Q: What does r²SCAN give for PdNi$_{7}$Ge$_{4}$ (space group P$\bar{3}$m1, no. 164)?
A: The calculated E$_{g}$ is 0.00 eV.

Q: What does r²SCAN give for K$_{2}$PdF$_{6}$ (space group Fm$\bar{3}$m, no. 225) (remark: doubtful)?
A: The reciprocal of the direction-averaged inverse hole effective mass is 4.945 mₑ.

Task: estimate the GGA-PBEsol result for Pb$_{7}$S$_{5}$Se$_{2}$ (space group C2/m, no. 12) (biaxial ε$_{∥}$ = +3%, (001) plane).
Answer: total energy per atom referenced to zero strain 13.43 meV per atom and average in-plane normal stress (+ tensile, − compressive) 2.624 GPa

Q: What does GGA-PBEsol give for WFeNi6 (space group P4/mmm)?
A: The lattice parameter a is 3.550 Å, the c lattice constant is 7.054 Å, the density is 11.06 g cm⁻³, the average distance from each atom to its closest neighbor is 2.493 Å, the d$_{min}$(Ni–first shell) is 2.487 Å and the distance from Ni to its farthest first-shell neighbor is 2.517 Å.

Task: estimate the SCAN result for NbCo2Pb (space group Fm-3m).
Answer: cell volume per atom 15.3 Å³ per atom

Q: What does PET-OMat-S (machine-learned potential) give for Ca2CoRh3 (space group R-3m)?
A: The G$_{Hill}$ is 44.17 GPa, the VRH-averaged elastic modulus E is 116.5 GPa, the C$_{11}$ is 181.0 GPa, the C$_{12}$ is 72.19 GPa, the C$_{13}$ is 69.54 GPa and the C$_{33}$ is 176.7 GPa.

Task: estimate the r2SCAN+D3(BJ) result for TaWPtS$_{6}$ (space group Cm, no. 8).
Answer: calculated E$_{g}$ 0.00 eV

Task: estimate the TM result for Pd5PbP (space group P4/mmm).
Answer: D(E) averaged from about 0.2 eV below to about 0.2 eV above E$_{F}$ 0.410 states/eV per atom

Q: What does HSE give for Fe$_{5}$Al$_{4}$Si (space group P4/mmm, no. 123)?
A: The net spin moment is 0.28 μB per atom.

Task: estimate the mBEEF result for Ni$_{2}$RhAl$_{3}$ (space group P3m1, no. 156).
Answer: calculated E$_{g}$ 0.00 eV

Q: What does BEEF-vdW give for InAl$_{3}$NAs$_{3}$ (space group Pmm2, no. 25)?
A: The G$_{Hill}$ is 39.59 GPa, the VRH-averaged elastic modulus E is 100.8 GPa, the ν (Hill average) is 0.273, the Vickers hardness H$_{V}$ from an empirical formula is 5.979 GPa and the speed of sound (longitudinal, polycrystalline) is 5.400 km s⁻¹.

Q: What does AM05 give for Co4N (space group Pm-3m) (+0.75% biaxial strain in the (001) plane)?
A: The calculated E$_{g}$ is 0.00 eV.